Simulation summary

## TiPt5As (P4/mmm)
DFT (r2SCAN) results
electric field gradient (EFG) Vzz at titanium nuclei: 0.13 ×10²¹ V/m²
Ti quadrupolar asymmetry parameter ηQ: 0.00
Ti quadrupolar coupling magnitude: 0.794 MHz
highest Ti NQR frequency: 0.170 MHz
electric field gradient (EFG) Vzz at arsenic nuclei: 2.01 ×10²¹ V/m²
As quadrupolar asymmetry parameter ηQ: 0.00

## Ni2P (P-62m)
DFT (r2SCAN) results
spectral reflectance R(λ) at 450 nm: 47 %
spectral reflectance R(λ) at 550 nm: 50 %
spectral reflectance R(λ) at 633 nm: 50 %
spectral reflectance R(λ) at 650 nm: 52 %